| Formula | Space group | Case | Method | Remark | Result |
|---|---|---|---|---|---|
| Zr4Cd2O | #12 | - | linear response in r2SCAN | - | electron-phonon coupling λ 0.62 |
| Pd13Te3 | #227 | (311)-oriented surface | r2SCAN | - | surface energy 1.22 J/m2 |
| Bi4As2Se3 | #164 | - | r2SCAN | - | shear modulus 16 GPa; Young's modulus 42 GPa |
| Ba3SnN | #14 | temperature: 300 | HSE06 | k-mesh untested | lattice thermal conductivity in its best direction at 300 K by the Boltzmann equation in HSE06 1.02 W/(m K); mean lattice thermal conductivity with one isotope of each element at 300 K by the Boltzmann equation in HSE06 0.83 W/(m K); lattice thermal conductivity along a at 300 K by the Boltzmann equation in HSE06 0.74 W/(m K); lattice thermal conductivity along b at 300 K by the Boltzmann equation in HSE06 0.77 W/(m K); lattice thermal conductivity along c at 300 K by the Boltzmann equation in HSE06 0.97 W/(m K) |
| ScHfPd6 | #194 | - | r2SCAN, for the best-conducting or the mean polarisation | above a zero of ε1 at 1.06 eV that is too damped to count | energy of the lowest plasmon for the best-conducting or the mean polarisation 9.35 eV |
| MnTaO4 | #2 | - | r2SCAN | - | volume 11.0 Å³/atom |
| La4Ni3O8 | I4/mmm | - | Boltzmann equation in r2SCAN+U | without scattering by spins | ratio of the best direction's lattice thermal conductivity to the worst's at 300 K by the Boltzmann equation in r2SCAN+U 1.87; lattice thermal conductivity in its worst direction at 300 K by the Boltzmann equation in r2SCAN+U 3.25 W/(m K); mean lattice thermal conductivity in r2SCAN+U at 300 K 5.14 W/(m K) |
| CrCoGe | #194 | - | r2SCAN | - | shear modulus 67 GPa; Young's modulus 177 GPa |
| YSbSe3 | #11 | - | r2SCAN | - | volume 29.5 Å³/atom |
| Ga4As3P | P-43m | - | r2SCAN+rVV10 | - | net magnetic moment 0.00 μB/atom |
| In3Al5O12 | Ia-3d | - | HSE06+D3 | - | static dielectric constant 12.1 |
| rooseveltite (BiAsO4) | - | - | the Bethe-Salpeter equation for an X-ray absorption spectrum (on r2SCAN's bands) | at one of O's 4 sites | cross-section at the first peak of the O K edge by the Bethe-Salpeter equation 2.16 Mb |
| Nb2VC2 | #12 | (201)-oriented surface | r2SCAN | - | work function 3.41 eV |
| NaInW2O8 | #13 | - | r2SCAN | - | lattice thermal conductivity along a at 300 K by the Boltzmann equation in r2SCAN 1.83 W/(m K); lattice thermal conductivity along b at 300 K by the Boltzmann equation in r2SCAN 2.68 W/(m K); lattice thermal conductivity along c at 300 K by the Boltzmann equation in r2SCAN 5.45 W/(m K); free path beyond which half of the heat is carried at 300 K by the Boltzmann equation in r2SCAN 18.6 nm; mean lattice thermal conductivity with one isotope of each element at 300 K by the Boltzmann equation in r2SCAN 3.33 W/(m K); share of the heat-carrying phonons' scattering that is by four-phonon collisions at 300 K by the Boltzmann equation in r2SCAN 4.6 % |
| Fe3Ni12Rh | #123 | - | r2SCAN | - | largest atomic moment 3.27 μB; magnetisation 1.22 T; size of the spin polarisation at Fermi level 58 % |
| Y2ZrN3 | #164 | (10-12)-oriented surface | r2SCAN | - | work function 1.74 eV |
| PbGa2Te2Se2 | #66 | - | r2SCAN+rVV10 | - | density 6.19 g/cm³; energy above competing phases 33 meV/atom; cohesive energy 3.33 eV/atom |
| Zr2Se3 | C2/m | - | r2SCAN+rVV10 | - | plasma frequency along a 3.71 eV; plasma frequency along b 4.11 eV; plasma frequency along c 3.11 eV; highest plasma frequency of any direction 4.11 eV |
| Mn3Pt | P63/mmc | (20-21) surface | r2SCAN | - | surface energy 1.61 J/m2 |
| LaGeH | #62 | - | r2SCAN | - | formation energy -0.88 eV/atom |
| ScHf2N3 | P-3m1 | - | r2SCAN | - | net magnetic moment 0.00 μB/atom |
| Zn4SeS3 | #31 | - | r2SCAN | - | static dielectric constant 8.7 |
| Nb2Fe3Ga | #194 | - | r2SCAN | - | net magnetic moment 0.00 μB/atom |
| Cu2InS3 | #9 | - | r2SCAN | - | shear modulus 25 GPa; Young's modulus 68 GPa |